Computed values

1. γ-HMnO2 (P21/c): PBEsol (remark: not the ground state) maximum local spin moment 3.672 μB
2. YScN2 (C2/m), +1.6% uniaxial strain along [100]: PBEsol distance from Y to its farthest first-shell neighbor 2.422 Å, average transverse strain -0.306 %
3. CoRuGeSi (Pmn21): PBE net magnetization 0.11 μB/atom
4. Sr2ZrRuO6 (C2/m), +1.5% uniaxial strain along [100], other dimensions held: PBEsol average nearest-neighbor distance ⟨dNN⟩ 2.105 Å, minimum distance from Ru to its nearest neighbors 1.979 Å, distance from Ru to its farthest first-shell neighbor 1.988 Å
5. TaNbC2 (P4/mmm), on the lattice of TaNbN2: PBE (remark: doubtful) avg. Fermi velocity vF 8.804 10⁵ m/s
6. Pt (Fm-3m): r2SCAN density of electronic states g(E) within roughly 0.2 eV on either side of the Fermi level 1.762 states/eV per atom, avg. Fermi velocity vF 4.317 10⁵ m/s, G_Hill 51.16 GPa, E_Hill 144.5 GPa, second-order elastic constant C11 332.1 GPa, second-order elastic constant C12 245.0 GPa; vs measured: shear modulus 64.2 GPa (pure, drawn), Young's modulus 170 GPa (polycrystal, wire), C11 346.7 GPa (cubic, single crystal), C12 250.7 GPa (cubic, single crystal)
7. ordered Ge0.5Si0.5S2 (I-4), +3.6% strain along the [110] axis, no transverse cell relaxation: WC CBM effective mass 0.71 m₀
8. HfZrN (Cmmm): LDA theoretical band-gap energy 0.00 eV
9. Sr2MnP2O8 (C2/m): PBE+U formation energy from the elements -3.06 eV/atom
10. ZnSiN2 (P3m1): LDA second-order elastic constant C13 98.06 GPa, second-order elastic constant C33 435.6 GPa, second-order elastic constant C44 78.74 GPa, Poisson's ratio (Voigt–Reuss–Hill average) 0.279, longitudinal sound velocity vl (polycrystalline) 8.163 km s⁻¹, S-wave velocity of the polycrystalline material 4.521 km s⁻¹
11. SiGe (Pmm2): optB88-vdW bulk modulus K 72 GPa
12. Lu6AuCd (Pm-3): PET-MAD-S 1.6 (machine-learned potential) (remark: without LO-TO splitting) highest optical phonon frequency at Γ 167 cm^-1
13. rocksalt AlP: WC density of electronic states g(E) within roughly 0.2 eV on either side of the Fermi level 0.330 states/eV per atom, avg. Fermi velocity vF 6.584 10⁵ m/s
14. orthorhombic GeSe: SCAN (remark: doubtful: it includes the strain energy of another functional's geometry) relative energy (rocksalt phase = 0) -7.22 meV/atom
15. Au2BiScO4 (P-3m1), +1.5% biaxial strain parallel to (0001), zero out-of-plane strain: AM05 ΔE vs. the undeformed cell 4.613 meV/atom, average of the two in-plane principal stresses (tension taken as positive) 2.915 GPa
16. ZrO2 (P42/nmc): PBE calculated density 5.960 g/cm^3, a 3.611 Å, length of lattice vector c 5.266 Å; vs measured: density 6.1 g/cm³ (tetragonal, high-temperature form), a = 5.11 Å (tetragonal, face-centred fluorite-type cell)
17. Cr2Te3 (R-3): LDA formation energy from the elements -0.04 eV/atom
18. Ni2AuAg (Pmm2): EAM (force field) wavenumber of the lowest-lying optical phonon at the Brillouin zone centre (negative if imaginary) 67.96 cm^-1
19. ordered In0.5GaAl0.5O3 (R3): PBE static dielectric constant κ 15.0
20. ordered GaAs0.75Sb0.25 (R3m), (0001)-plane biaxial strain: -2.4%: PBEsol average volume per atom 23.3 Å³ per atom
21. HgBiO2 (P4mm), at 4 GPa: PBE ΔV/V0 -12.71 %
22. InGa2P3 (P3m1): WC CBM effective mass 0.08 m₀
23. sinoite (Si2N2O), uniaxially strained by +2% along [001]: PBEsol theoretical lowest direct bandgap 4.781 eV
24. ordered Mg0.5Hg0.5WO4 (P2): PBEsol calculated density 8.277 g/cm^3, average nearest-neighbor distance ⟨dNN⟩ 1.902 Å, a 4.907 Å, unit cell dimension b 5.833 Å, length of lattice vector c 5.052 Å, β (conventional cell) 91.36 deg
25. ordered Sr0.5Ca0.5NbO3 (P4/mmm): PBEsol average volume per atom 13.0 Å³ per atom
26. ordered InSe0.25S0.75 (P3m1): PBE+D3(BJ) harmonic mean of the directional hole effective masses 0.225 m₀
27. NbWS2Se2 (P-6m2): PBE density of electronic states g(E) within roughly 0.2 eV on either side of the Fermi level 0.471 states/eV per atom
28. MgPb5Se3Te3 (P3m1): PET-OMat-S (machine-learned potential) (remark: without LO-TO splitting) highest optical phonon frequency at Γ 244 cm^-1
29. TiTaNb2Co4 (Amm2): PBE theoretical band-gap energy 0.00 eV
30. Na5MnF8 (C2/m): PBE+U average volume per atom 15.0 Å³ per atom
31. BaCuP (P63/mmc), uniaxially strained by -0.5% along [0001]: LDA density of electronic states g(E) within roughly 0.2 eV on either side of the Fermi level 0.205 states/eV per atom, ΔE vs. the undeformed cell 0.165 meV/atom, longitudinal stress in uniaxial tension (+) or compression (−) -0.423 GPa
32. HfPtS4 (P2/m): GLLB-SC harmonic mean of the directional hole effective masses 0.579 m₀